{"compound": "Sc2O", "space_group": "P63mc", "method": "r2SCAN", "electronic density of states near the Fermi level (within about 0.2 eV) [states/eV per atom]": 0.900}
{"compound": "Nb3W2Mo4", "space_group": "P-3m1", "method": "PBEsol", "remark": "doubtful", "electronic density of states near the Fermi level (within about 0.2 eV) [states/eV per atom]": 0.523}
{"compound": "SrPdNiSi5", "space_group": "Imm2", "method": "MGGAC", "electronic density of states near the Fermi level (within about 0.2 eV) [states/eV per atom]": 0.268}
{"compound": "NdZnAl", "space_group": "P-62m", "method": "PBEsol", "remark": "doubtful", "electronic density of states near the Fermi level (within about 0.2 eV) [states/eV per atom]": 1.805}
{"compound": "distrontium copper trioxide", "space_group": "Immm", "method": "r2SCAN", "electronic density of states near the Fermi level (within about 0.2 eV) [states/eV per atom]": 0.116}
{"compound": "Ge3SiC2", "space_group": "Cm", "method": "PBEsol", "electronic density of states near the Fermi level (within about 0.2 eV) [states/eV per atom]": 0.113}
{"compound": "CuCrTe2", "space_group": "R-3m", "system": "under 8 GPa", "method": "r2SCAN", "remark": "doubtful: it relaxed to a cell whose proportions differ from the given one's by over 8%", "electronic density of states near the Fermi level (within about 0.2 eV) [states/eV per atom]": 0.199, "mean Fermi velocity ⟨v_F⟩ [10⁵ m/s]": 3.438, "spin polarization near the Fermi level [%]": 78.53, "largest on-site spin moment [μ_B]": 3.078}
{"compound": "GaSb2Se", "space_group": "R3m", "system": "+5.4% [0001]/[11-20] shear strain", "method": "GAM", "electronic density of states near the Fermi level (within about 0.2 eV) [states/eV per atom]": 0.394, "mean Fermi velocity ⟨v_F⟩ [10⁵ m/s]": 5.516}
{"compound": "A15 V3Co", "method": "LDA", "remark": "doubtful: the average over energy may be far from the value at the Fermi level itself, and can even change the other way", "electronic density of states near the Fermi level (within about 0.2 eV) [states/eV per atom]": 0.831}
{"compound": "In2Ga2BSb5", "space_group": "R3m", "method": "TM", "electronic density of states near the Fermi level (within about 0.2 eV) [states/eV per atom]": 0.076}
{"compound": "CeIr3B", "space_group": "Pm-3m", "method": "LDA", "remark": "doubtful: the average over energy may be far from the value at the Fermi level itself, and can even change the other way", "electronic density of states near the Fermi level (within about 0.2 eV) [states/eV per atom]": 2.469}
{"compound": "TaMnPd2", "space_group": "I4/mmm", "method": "LDA", "remark": "not the ground state", "electronic density of states near the Fermi level (within about 0.2 eV) [states/eV per atom]": 0.654, "mean Fermi velocity ⟨v_F⟩ [10⁵ m/s]": 4.102, "spin polarization near the Fermi level [%]": -31.79, "largest on-site spin moment [μ_B]": 2.357, "spin-orbit-induced magnetic anisotropy energy (positive for an easy axis) [meV per atom]": -0.906, "E_MCA/V (easy axis positive) [MJ/m³]": -10.34}